| Formula | Space group | Case | Functional | Remark | Isotropic ¹³⁹La hyperfine coupling a [MHz] | Axial ¹³⁹La hyperfine coupling b (A∥ = a + 2b) [MHz] |
|---|---|---|---|---|---|---|
| hexagonal lanthanum oxide | #164 | zinc incorporated on the lanthanum sublattice (ZnLa), charge -2, spin 1/2, about Cs symmetry, nucleus: La with 7 O at 2.39 to 2.73 Å, 5.54 Å from the atom with the most spin | DD-PBE0 on HSE06 geometries | this charge is never the stable one; the isotropic part lacks core polarization | 27.0 | 0.94 |